With DFT (PBE), we obtain for ZrTi3 (space group Imm2) an average distance between Ti and its 12 nearest neighbours of 2.988 Å.